Calculated properties

When an In atom (neighbours O at 2.09, 2.09, 2.14, 2.19 and 2.27 Å; nearest metal Zn at 2.90 Å; 4.08 Å from the defect) at an O vacancy holding one H (charge 0; as H on metal; the missing O was bonded to 2 In and 1 Ga; nearest metals Ga at 1.7 Å, In at 1.9 Å, Ga at 3.3 Å, In at 3.4 Å and Zn at 3.7 Å) in reduced-density amorphous InGaZnO4 (ρ = 4.75 g cm⁻³) is calculated with HSE06 on r²SCAN geometries (remark: not checked against measurements; a learned potential made the glass; this method's Ga and In couplings were 30 to 70% too small in two measured radicals; the isotropic part lacks core polarization; this form is never the stable one in HSE06), the isotropic part of the ¹¹⁵In hyperfine tensor is 228 MHz, the smallest-magnitude eigenvalue of the In-115 hyperfine matrix is 221 MHz, the principal value of A(¹¹⁵In) with the second-largest magnitude is 222 MHz and the ¹¹⁵In A-tensor principal value (largest by absolute value) is 241 MHz.